{"formula": "In₃Ga₅As₇Sb", "sg": "P1, triclinic", "case": "Pb on the Ga site (Pb_Ga) (site 2 of 5), 1 of 10 replaced", "xc": "r²SCAN", "lattice constant a [Å]": 4.208, "lattice constant b [Å]": 9.381, "lattice constant c [Å]": 11.14, "mean distance from the doped site to its 4 nearest neighbours [Å]": 2.775, "change in volume per atom [%]": 2.756}
{"formula": "Ba3Ge2Si2", "sg": "Immm", "case": "neutral Si vacancy, 35-atom cell, from the pure elements", "xc": "r²SCAN", "formation energy [eV]": 0.5}
{"formula": "scandium orthotantalate", "sg": "P2₁, monoclinic", "case": "N on the O site (N_O) (site 4 of 4), 6.25% N-doped", "xc": "WC", "computed widest gap near the Fermi level [eV]": 2.146, "computed gap between filled and empty levels [eV]": 0.811}
{"formula": "CdZn2Te3", "sg": "Cmc21", "xc": "PBEsol", "lowest optical phonon at the zone centre (negative if imaginary) [cm⁻¹]": 34.23}
{"formula": "SnSi11", "sg": "Pm", "case": "neutral Si vacancy (site 7 of 11), 24-atom cell", "xc": "HSE06", "computed gap between filled and empty levels [eV]": 0.000}
{"formula": "CsYMnBr₆", "sg": "P312, trigonal", "case": "(112̄0) surface, slab thickness = 10.5 Å", "xc": "HISS", "computed band gap [eV]": 5.2}
{"formula": "Al₂AsSb", "sg": "R3̄m, rhombohedral", "xc": "BEEF-vdW", "density of states within about 0.2 eV of the Fermi level [states/eV per atom]": 0.371, "mean Fermi velocity [10⁵ m/s]": 8.320}
{"formula": "NbNi9Si2", "sg": "P4/mmm", "case": "Sb substituting for Si, 1 in 8", "xc": "PBEsol", "substitution energy [eV]": 1.7}
{"formula": "La2Au3Zn4Ga", "sg": "P-4m2", "case": "neutral Au-on-La antisite, 30-atom cell", "xc": "r²SCAN", "mean outward shift of the defect site's first shell of neighbours [Å]": 0.011, "largest shift of a host atom [Å]": 0.323}
{"formula": "MgHfPt₂Bi₂", "sg": "Fdd2, orthorhombic", "xc": "r²SCAN", "lattice constant a [Å]": 9.163, "lattice constant b [Å]": 9.163, "lattice constant c [Å]": 12.98}
{"formula": "γ-trititanium pentaoxide", "sg": "C2/c, monoclinic", "case": "vanadium on the Ti site (site 2 of 2), 1 of 12 replaced", "xc": "r²SCAN", "lattice constant a [Å]": 10.15, "lattice constant b [Å]": 5.051, "lattice constant c [Å]": 7.153, "mean distance from the doped site to its 6 nearest neighbours [Å]": 2.062, "change in volume per atom [%]": 0.665}
{"formula": "Fe₂Co₅NiPd₄", "sg": "Cm, monoclinic", "xc": "EAM (force field)", "bulk modulus [GPa]": 171}
{"formula": "RbNa₅As₂", "sg": "Immm, orthorhombic", "case": "(010) surface, slab thickness = 4.5 Å", "xc": "HSE06", "surface energy [J/m2]": 0.3}
{"formula": "BaTlAs", "sg": "P3m1", "xc": "r²SCAN", "lattice constant a [Å]": 4.636, "lattice constant c [Å]": 5.449, "density [g/cm³]": 6.820, "mean distance to the nearest neighbour [Å]": 3.054, "shortest distance between two atoms [Å]": 2.966}
{"formula": "c-trizirconium tetranitride", "sg": "I4̄3d, cubic", "case": "Ni on the Zr site (Ni_Zr), 1 of 12 replaced", "xc": "HSE06", "computed widest gap near the Fermi level [eV]": 0.330, "computed gap between filled and empty levels [eV]": 0.000, "lab value": "undoped Zr3N4 (cubic (c-Zr3N4), I-43d): band gap 1.6 eV"}
{"formula": "CoPd₅As", "sg": "P4/mmm, tetragonal", "case": "neutral Co-site vacancy (V_Co), relative to the pure elements, supercell of 28 atoms", "xc": "r²SCAN", "formation energy [eV]": 1.3}